First-principles data

Compound & Symmetry & Case & Method & ΔE$_{f}$ [eV per atom] \\
\hline
cubic Ba$_{2}$GaTaO$_{6}$ & Fm-3m, No. 225 & - & HSE06 & -2.83 \\
RaSn2O5 & P-1 & - & HSE06 & -1.97 \\
tetragonal Mg$_{2}$Ir$_{4}$Hg$_{2}$Al & I4/mmm, No. 139 & spin polarisation off & r²SCAN & -0.24 \\
hexagonal CrOs$_{2}$Ir$_{4}$ & P6$_{3}$/mmc, No. 194 & - & r²SCAN & -0.03 \\
orthorhombic SrAl$_{2}$S$_{4}$ & Cccm, No. 66 & - & HSEsol & -1.64 \\
tetragonal NaCa$_{3}$SiS$_{3}$ & P-42m, No. 111 & - & r²SCAN & -1.80 \\
monoclinic RbRa$_{27}$In$_{24}$OSe$_{19}$ & Cm, No. 8 & - & r2SCAN+rVV10 & -1.45 \\
Hf2GeSb & Cmcm & - & r²SCAN & -0.60 \\